Relaxed structures from a DFT study of a free-standing (101) film of 8 cation layers cut from polar orthorhombic (Pca21) Hf0.5Zr0.5O2; polar axis c, Hf and Zr in alternate planes, with 1 HCl taken up on each face per 37 Å² cell

They can include metastable forms, forms that only their symmetry keeps from distorting, and reference structures, such as a clean host or a free molecule. Many lattices were held, and may come from another functional. Learned potentials proposed many of the starting structures, and made any amorphous part.

A film (2 Cl, 2 H, 8 Hf, 32 O and 8 Zr atoms), relaxed in r2SCAN+rVV10:
52
Lattice="5.0387 0 0 0 7.3042 0 0 0 31.1" pbc="T T F"
Cl 0.339 0.57 7
H 4.351 2.597 7.976
O 4.52 3.111 8.777
O 2.445 5.724 9.01
Hf 1.335 0.167 9.166
O 2.15 2.132 9.173
Zr 1.184 4.127 9.396
O 0.046 5.898 9.534
O 0.194 0.983 10.656
Zr 3.612 2.177 10.656
O 2.62 0.193 10.88
O 2.483 4.01 10.934
Hf 3.658 5.698 10.928
O 5.002 3.882 11.191
O 2.681 2.125 12.544
O 4.713 6.423 12.512
Zr 1.282 0.347 12.611
Hf 1.354 3.752 12.848
O 2.314 5.645 12.755
O 0.226 2.032 13.264
O 2.346 0.311 14.37
O 0.235 4.536 14.361
Zr 3.674 5.773 14.42
Hf 3.689 1.885 14.613
O 2.631 3.708 14.569
O 4.795 0.109 15.08
O 4.785 2.587 16.178
O 2.616 5.751 16.169
Zr 1.3 3.893 16.307
O 2.385 1.813 16.394
Hf 1.308 0.028 16.455
O 0.217 5.553 16.958
O 2.528 3.851 17.907
O 0.294 0.717 18.085
Zr 3.712 1.991 18.056
O 2.722 7.265 18.246
Hf 3.75 5.436 18.347
O 4.909 3.594 18.671
O 2.593 2.068 19.836
Zr 1.394 0.075 19.943
O 2.255 5.334 19.98
O 4.77 6.051 20.049
Hf 1.185 3.554 20.251
O 0.206 1.547 20.703
O 4.753 3.815 21.541
O 2.674 0.138 21.571
Hf 3.621 2.036 21.82
Zr 3.536 5.429 21.769
O 2.35 3.639 21.994
O 4.462 6.054 23.332
H 4.516 6.829 23.907
Cl 4.224 1.766 24.1

A film (2 Cl, 2 H, 8 Hf, 32 O and 8 Zr atoms), relaxed in r2SCAN+rVV10:
52
Lattice="5.0387 0 0 0 7.3042 0 0 0 31.4" pbc="T T F"
Cl 0.358 0.555 7.019
H 4.37 2.583 7.994
O 4.539 3.096 8.796
O 2.464 5.708 9.028
Hf 1.354 0.151 9.184
O 2.169 2.116 9.19
Zr 1.203 4.112 9.416
O 0.065 5.882 9.554
O 0.214 0.969 10.674
Zr 3.63 2.16 10.672
O 2.639 0.176 10.898
Hf 3.679 5.683 10.949
O 2.504 3.994 10.953
O 5.023 3.866 11.211
O 4.735 6.409 12.532
Zr 1.307 0.331 12.632
O 2.704 2.109 12.562
O 2.337 5.628 12.775
Hf 1.376 3.735 12.865
O 0.249 2.015 13.285
O 2.369 0.293 14.391
O 0.256 4.518 14.378
Zr 3.697 5.758 14.44
Hf 3.714 1.867 14.635
O 2.654 3.691 14.588
O 4.818 0.092 15.102
O 4.806 2.569 16.2
O 2.644 5.734 16.195
Zr 1.324 3.869 16.32
O 2.405 1.795 16.416
Hf 1.327 0.01 16.485
O 0.24 5.529 16.969
O 2.539 3.833 17.931
O 0.304 0.694 18.113
Zr 3.724 1.97 18.086
Hf 3.769 5.418 18.345
O 2.728 7.242 18.272
O 4.923 3.573 18.694
O 2.606 2.039 19.854
Zr 1.413 0.066 19.985
O 2.289 5.31 20.005
O 4.786 6.026 20.047
Hf 1.204 3.522 20.268
O 0.251 1.539 20.753
O 4.762 3.817 21.544
O 2.742 0.095 21.589
Zr 3.539 5.408 21.741
Hf 3.654 2.025 21.897
O 2.37 3.671 22.015
Cl 0.106 6.192 23.421
O 4.058 1.824 23.747
H 4.373 1.181 24.381

A film (2 Cl, 2 H, 8 Hf, 32 O and 8 Zr atoms), relaxed in r2SCAN+rVV10:
52
Lattice="5.0387 0 0 0 7.3042 0 0 0 31.2" pbc="T T F"
Cl 0.331 0.56 7
H 4.355 2.6 7.967
O 4.529 3.11 8.768
O 2.456 5.716 9.005
Hf 1.346 0.164 9.159
O 2.161 2.129 9.156
Zr 1.193 4.123 9.389
O 0.059 5.898 9.537
Zr 3.621 2.168 10.643
O 0.216 0.992 10.653
O 2.637 0.19 10.862
O 2.494 3.996 10.927
Hf 3.667 5.692 10.926
O 5.011 3.88 11.186
O 2.701 2.104 12.539
O 4.717 6.441 12.51
Zr 1.304 0.344 12.606
O 2.326 5.645 12.733
Hf 1.371 3.741 12.832
O 0.252 2.031 13.29
O 0.266 4.561 14.338
O 2.342 0.281 14.381
Zr 3.689 5.771 14.409
O 2.657 3.711 14.531
Hf 3.695 1.872 14.63
O 4.779 0.117 15.116
O 4.732 2.677 16.196
O 2.654 5.692 16.183
Zr 1.322 3.868 16.256
O 2.364 1.825 16.366
Hf 1.322 0.004 16.478
O 0.246 5.529 16.974
O 2.393 3.793 17.98
O 0.291 0.798 18.057
Zr 3.681 1.994 18.102
O 2.664 7.236 18.186
Hf 3.687 5.392 18.271
O 4.766 3.633 18.859
O 2.593 1.877 19.845
Zr 1.353 0.068 19.924
O 4.655 6.23 19.889
O 2.271 5.366 19.967
Hf 1.285 3.517 20.289
O 0.217 1.696 20.778
Zr 3.687 5.431 21.618
O 2.406 0.037 21.687
O 0.276 4.39 21.722
O 2.795 3.51 21.774
Hf 3.657 1.632 21.963
O 4.61 7.013 22.657
H 0.434 6.998 23.084
Cl 4.157 2.256 24.2

A film (2 Cl, 2 H, 8 Hf, 32 O and 8 Zr atoms), relaxed in r2SCAN+rVV10:
52
Lattice="5.0387 0 0 0 7.3042 0 0 0 31.1" pbc="T T F"
Cl 0.891 0.814 6.988
H 4.495 2.425 8.182
O 4.538 3.043 8.927
O 2.547 5.72 9.013
Hf 1.311 0.074 9.248
O 0.12 5.687 9.26
Zr 1.342 4.06 9.465
O 2.066 2.049 9.662
O 4.593 0.55 10.242
Hf 3.814 5.85 10.748
Zr 3.784 2.273 10.886
O 0.049 3.97 11.161
O 2.563 4.188 11.15
O 2.124 7.061 11.159
O 2.547 2.025 12.593
O 4.539 6.395 12.598
O 0.026 1.863 12.735
Hf 1.284 3.707 12.885
Zr 1.291 0.181 12.979
O 1.974 5.525 13.492
O 4.513 4.012 13.932
Hf 3.803 2.046 14.416
Zr 3.817 5.826 14.561
O 2.54 0.382 14.702
O 0.016 0.25 14.832
O 1.999 3.133 14.783
O 4.487 2.616 16.241
O 2.553 5.516 16.246
O 0.025 5.38 16.371
Hf 1.285 7.202 16.498
Zr 1.289 3.71 16.612
O 1.942 1.724 17.103
O 4.5 0.188 17.569
Zr 3.793 2.027 18.125
Hf 3.801 5.577 18.118
O 2.542 3.881 18.327
O 1.995 6.666 18.421
O 0.002 3.768 18.459
O 2.489 1.692 19.848
O 5.001 1.564 19.864
O 4.454 6.015 20.023
Hf 1.251 3.356 20.116
Zr 1.274 7.168 20.296
O 1.837 5.226 20.608
O 4.803 3.603 21.439
Hf 3.724 1.737 21.52
Zr 3.487 5.138 21.778
O 2.75 7.25 21.759
O 2.433 3.222 21.934
O 0.288 0.611 22.205
H 0.698 0.377 23.042
Cl 3.983 5.45 24.112
